Calculated properties

DD-r2SCAN predicts that S on O's site next to a vacancy of Ga in β-Ga2O3 (C2/m) (on the Ga site with 4 O neighbours at a mean 1.84 Å and the O site with 3 Ga neighbours at a mean 1.91 Å, net spin 0 μB at charge -1 and 1 μB at charge -2, in a metastable form at charge -1) (remark: the same atoms are lower as another defect; one charge is never the lowest (negative U)) has an ε(-1/-2) − Ev of 3.21 eV and an Ec − ε(-1/-2) of 2.33 eV.
G₀W₀@r2SCAN + r2SCAN+rVV10 relaxation energies predicts that interstitial O in Al2SbAs (P-4m2) (an ordered alloy) (remark: a lower state may be missing; spin-orbit coupling matters here, and is left out; not converged with the cell's size; not checked against measurements) has an ε(-1/-2) − Ev of 0.95 eV.
HSE06 gives a Ni atom occupying a Ga lattice site (Ni_Ga) in luzonite Ga0.75Al0.25As (ordered alloy) (remark: less sure for a partly filled d or f shell; this method missed its lab check) an acceptor ionization energy (0/-1) of 0.20 eV and an Ec − ε(0/-1) of 1.47 eV.
r2SCAN gives Sn on Hf's site next to Ta on Hf's site in monoclinic HfO2 (P21/c) (net spin 0 μB at charge -1 and 1 μB at charge -2, in a metastable form at charge -1) (remark: this method missed its lab check) an ε(-1/-2) − Ev of 4.23 eV and an Ec − ε(-1/-2) of 0.36 eV.